Al<sub>4</sub>Zn<sub>3</sub>Sr [P4/mmm] by DFT-PBEsol -> ρ(300 K) 9.6 μΩ·cm
Ag<sub>2</sub>RuZr [I4/mmm] by DFT (LDA) (remark: without LO-TO splitting) -> maximum zone-center phonon frequency (no LO-TO splitting) 227 cm-1
Ge<sub>3</sub>Ga<sub>3</sub>Sb<sub>3</sub>SeS<sub>2</sub> [P31m], -1% uniaxial strain along [11-20] by r2SCAN+D3(BJ) (remark: without LO-TO splitting) -> maximum zone-center phonon frequency (no LO-TO splitting) 304 cm-1
CdHfSc<sub>2</sub>C [P4/mmm] by LDA (VWN) -> DOS near E<sub>F</sub> (about ±0.2 eV) 0.774 states/eV per atom
Pb<sub>3</sub>Zn<sub>2</sub>S<sub>3</sub>Se<sub>2</sub> [R-3m] by PET-MAD-S 1.6 (machine-learned potential) -> C<sub>11</sub> 73.81 GPa, C<sub>12</sub> 66.15 GPa, C<sub>13</sub> 47.66 GPa, C<sub>33</sub> 108.1 GPa, C<sub>44</sub> 24.05 GPa
Li<sub>2</sub>K<sub>2</sub>SSe [P4mm] by mTASK -> electron effective mass 0.58 m₀
La2Zr2O7 [C2/m], on the lattice of Y2Zr2O7 by DFT-HSE06 -> theoretical electronic band gap 5.42 eV
Zn<sub>3</sub>Mg<sub>2</sub>O<sub>5</sub> [I-4m2] by DFT-r2SCAN -> Tr(κ<sub>L</sub>)/3 at 300 K 28.45 W/mK, κ<sub>ph</sub>(300 K) perpendicular to the c axis 33.13 W/mK, average κ<sub>L</sub> at 300 K (isotopically pure) 30.56 W/mK
Al<sub>3</sub>Ga<sub>5</sub>TeSe<sub>7</sub> [P3m1], -1.5% biaxial strain in the (0001) plane by HSE06+D3(BJ) -> theoretical minimum direct band gap 1.524 eV, E(ε) − E(0) 4.363 meV atom⁻¹, avg. in-plane stress (+ = tension) -1.968 GPa
In<sub>3</sub>Co<sub>5</sub> [Im-3m] by MACE-MPA-0 (machine-learned potential) -> bulk elastic modulus 141 GPa
L12 Ni<sub>3</sub>Si, +4.5% shear strain between [110] and [001] by MACE-MPA-0 (machine-learned potential) -> E(ε) − E(0) 8.918 meV atom⁻¹, tangential stress 5.878 GPa
Li7TaO6 [R3], +2.4% biaxial strain in the (0001) plane by DFT-r2SCAN -> lattice parameter a 5.648 Å, cell parameter along the c axis 14.34 Å, volumetric mass density 4.093 g/cm^3, average nearest-neighbor distance ⟨d<sub>NN</sub>⟩ 1.947 Å, distance from tantalum to the closest atom in its first coordination shell 1.985 Å, longest Ta–X distance (X = first-shell neighbor) 2.039 Å
Zn<sub>2</sub>Rh<sub>3</sub>Sb [P-3m1] by DFT-r2SCAN -> DOS near E<sub>F</sub> (about ±0.2 eV) 0.528 states/eV per atom
GaMo<sub>2</sub>C [R3m] by r2SCAN+SOC -> E<sub>form</sub> -0.15 eV per atom
NdCoSi3 [I4mm] by DFT-HSE06 -> magnetic moment 0.68 μB per atom
OsMgO<sub>4</sub> [Pnc2] by DFT-r2SCAN -> volumetric mass density 7.261 g/cm^3, average nearest-neighbor distance ⟨d<sub>NN</sub>⟩ 1.892 Å, lattice parameter a 5.064 Å, b-axis lattice constant 4.529 Å, mean bond length between the Os site and its 6 nearest neighbours 1.910 Å
TiCuB [Cmcm] by PET-OMAD-S (machine-learned potential) -> lowest zone-center optical phonon frequency (negative if imaginary) 173.6 cm-1
Cs2WBr6 [Fm-3m] by DFT-PBEsol -> polycrystalline longitudinal elastic wave velocity v<sub>l</sub> 2.025 km/s, polycrystalline transverse sound velocity 1.130 km/s, Debye temperature (elastic) 117.2 K
K2InBr5 [C2] by DFT-r2SCAN -> electron effective mass 0.59 m₀
V<sub>2</sub>WNbSi<sub>4</sub> [Pmm2] by DFT-HSE06 -> DOS near E<sub>F</sub> (about ±0.2 eV) 0.404 states/eV per atom
GaIn<sub>2</sub>AsSb<sub>2</sub> [I-4m2] by r2SCAN+SOC -> E<sub>form</sub> -0.27 eV per atom
HgCl2 [P3m1], on the lattice of HgBr2 by rVV10 (remark: without LO-TO splitting) -> maximum zone-center phonon frequency (no LO-TO splitting) 183 cm-1
AlNi<sub>2</sub>Si<sub>2</sub> [P-3m1] by OFR2 -> E<sub>form</sub> -0.42 eV per atom
CuAg3 [Pm-3m] by r2SCAN+SOC -> DOS near E<sub>F</sub> (about ±0.2 eV) 0.258 states/eV per atom